| formula | symmetry | case | method | result |
|---|---|---|---|---|
| monoclinic GaAl2Te3 | C2/m, No. 12 | Sb_{Te} defect | the study of a defect (r2SCAN+rVV10, along one configuration coordinate) | room-temperature width of the acceptor's emission band 0.30 eV; defect's Huang-Rhys factor 14.1 |
| rhombohedral AsI3 | R-3, No. 148 | Ge_{As} defect | the study of a defect (r2SCAN+rVV10, along one configuration coordinate) | room-temperature width of the acceptor's emission band 0.33 eV; defect's Huang-Rhys factor 22.1 |
| KCuBeTiSe3S | Ama2 | P on S's site | the study of a defect (r2SCAN, along one configuration coordinate) | room-temperature width of the acceptor's emission band 0.30 eV; defect's Huang-Rhys factor 8.0 |
| orthorhombic LiAgCdAl2S5 | C222, No. 21 | Pd_{Ag} defect | the study of a defect (r2SCAN+rVV10, along one configuration coordinate) | room-temperature width of the acceptor's emission band 0.48 eV; defect's Huang-Rhys factor 32.6 |
| SrCa3P2I2 | R-3m | Rb on Sr's site | the study of a defect (r2SCAN, along one configuration coordinate) | room-temperature width of the acceptor's emission band 0.34 eV; defect's Huang-Rhys factor 13.7 |
| Li2AgGaSiS5 | P21 | P on S's site | the study of a defect (r2SCAN, along one configuration coordinate) | room-temperature width of the acceptor's emission band 0.37 eV; defect's Huang-Rhys factor 10.0 |
| LiMgAs | F-43m | Ge on As's site | the study of a defect (r2SCAN+rVV10, along one configuration coordinate) | room-temperature width of the acceptor's emission band 0.31 eV; defect's Huang-Rhys factor 7.2 |
| monoclinic ordered CuIn0.5Ga0.5TeSe | C2, No. 5 | Sb_{Te} defect | the study of a defect (r2SCAN+rVV10, along one configuration coordinate) | room-temperature width of the acceptor's emission band 0.14 eV |
| orthorhombic CdBe3Se4 | Pna21, No. 33 | As_{Se} defect | the study of a defect (r2SCAN+rVV10, along one configuration coordinate) | room-temperature width of the acceptor's emission band 0.34 eV; defect's Huang-Rhys factor 9.2 |
| vacancy-ordered double perovskite Cs2HfCl6 | - | S_{Cl} defect | the study of a defect (r2SCAN+rVV10, along one configuration coordinate) | room-temperature width of the acceptor's emission band 0.59 eV; defect's Huang-Rhys factor 46.9 |
| trigonal BaCu2GeS4 | P3121, No. 152 | P_{S} defect | r2SCAN meta-GGA | room-temperature width of the acceptor's emission band 0.26 eV |
| orthorhombic AlPoAt | Pnma, No. 62 | Be_{Al} defect | r2SCAN+rVV10 | room-temperature width of the acceptor's emission band 0.27 eV |
| orpiment (As2S3) | - | P_{S} defect | the study of a defect (r2SCAN+rVV10, along one configuration coordinate) | room-temperature width of the acceptor's emission band 0.35 eV; defect's Huang-Rhys factor 19.2 |
| triclinic Li2Y14IrO14I18Cl | P-1, No. 2 | Ca_{Y} defect | the study of a defect (r2SCAN, along one configuration coordinate) | room-temperature width of the acceptor's emission band 0.32 eV; defect's Huang-Rhys factor 16.4 |
| tetragonal Sr2ZnGe2OSe6 | P-421m, No. 113 | As_{Se} defect | the study of a defect (r2SCAN+rVV10, along one configuration coordinate) | room-temperature width of the acceptor's emission band 0.36 eV; defect's Huang-Rhys factor 14.9 |
| orthorhombic ordered Mg0.75Cd0.25S | Cmmm, No. 65 | P_{S} defect | the study of a defect (r2SCAN+rVV10, along one configuration coordinate) | room-temperature width of the acceptor's emission band 0.41 eV; defect's Huang-Rhys factor 15.7 |